Task: estimate the ωB97M-V//ωB97X-D3(BJ) result for the gas-phase dissociative electron attachment e⁻ + Ge(SH)3 → Ge(SH)2 + SH⁻ (remark: not checked against measurements).
Answer: thermodynamic energy threshold E<sub>thr</sub> at 0 K -0.98 eV

Task: estimate the PBE0-D3(BJ)//ωB97X-D3(BJ) result for the gas-phase ion-pair formation e⁻ + InH(OMe)2 → In(OMe)2⁺ + H⁻ + e⁻ (remark: not checked against measurements).
Answer: thermodynamic energy threshold E<sub>thr</sub> at 0 K 9.57 eV

Q: What does B2GP-PLYP-D3(BJ)//ωB97X-D3(BJ) give for the gas-phase ion-pair formation e⁻ + As(iPr)Cl2 → AsCl2⁻ + iPr⁺ + e⁻ (remark: not checked against measurements; a ground state's spin is unsure)?
A: The thermodynamic energy threshold E<sub>thr</sub> at 0 K is 8.13 eV.

Task: estimate the r2SCAN-D4//ωB97X-D3(BJ) result for e + LaFCl<sub>2</sub> → Cl + LaFCl+ + 2e (dissociative ionization, gas phase) (remark: not checked against measurements).
Answer: thermodynamic energy threshold E<sub>thr</sub> at 0 K 11.08 eV

Q: What does CCSD(T)//ωB97X-D3(BJ) give for the gas-phase electron-impact dissociative ionization Ga(NCO) + e⁻ → Ga⁺ + NCO + 2e⁻ (remark: not checked against measurements)?
A: The thermodynamic energy threshold E<sub>thr</sub> at 0 K is 10.62 eV.

Task: estimate the r2SCAN-D4//ωB97X-D3(BJ) result for dissociative electron attachment to gas-phase MoCl<sub>6</sub> yielding Cl⁻ and MoCl<sub>5</sub> (remark: not checked against measurements).
Answer: thermodynamic energy threshold E<sub>thr</sub> at 0 K -1.87 eV

Task: estimate the PBE0-D3(BJ)//ωB97X-D3(BJ) result for the gas-phase dissociative ionization e⁻ + PtCl(CO) → PtCl⁺ + CO + 2 e⁻ (remark: not checked against measurements).
Answer: thermodynamic energy threshold E<sub>thr</sub> at 0 K 12.31 eV

Q: What does PBE0-D3(BJ)//ωB97X-D3(BJ) give for the gas-phase ionizing electron–CF<sub>3</sub>SO<sub>3</sub>H collision yielding H + CF<sub>3</sub>SO<sub>3</sub>⁺ + 2e with the ion in a rearranged structure (parent molecule: trifluoromethanesulfonic acid) (remark: not checked against measurements)?
A: The thermodynamic energy threshold E<sub>thr</sub> at 0 K is 13.09 eV.

Q: What does ωB97M-V//ωB97X-D3(BJ) give for dissociative electron attachment to gas-phase CF<sub>2</sub>Cl yielding CF<sub>2</sub>⁻ + Cl (remark: not checked against measurements)?
A: The thermodynamic energy threshold E<sub>thr</sub> at 0 K is 1.86 eV.

Q: What does r2SCAN-D4//ωB97X-D3(BJ) give for neutral loss of H<sub>2</sub>O on electron ionization of gaseous MoO<sub>2</sub>Cl<sub>2</sub>(OH<sub>2</sub>) (products: MoO<sub>2</sub>Cl<sub>2</sub>⁺ + H<sub>2</sub>O + 2 e⁻) (remark: not checked against measurements)?
A: The thermodynamic energy threshold E<sub>thr</sub> at 0 K is 11.70 eV.

Q: What does ωB97M-V//ωB97X-D3(BJ) give for the gas-phase dissociative electron attachment e⁻ + B(CO) → B⁻ + CO (remark: not checked against measurements)?
A: The thermodynamic energy threshold E<sub>thr</sub> at 0 K is 0.62 eV.

Q: What does ωB97M-V//ωB97X-D3(BJ) give for the gas-phase DEA pathway of TiCl<sub>3</sub>(OAc) with TiCl<sub>3</sub>⁻ as the ionic fragment and OAc as the neutral fragment (remark: not checked against measurements)?
A: The thermodynamic energy threshold E<sub>thr</sub> at 0 K is 1.72 eV.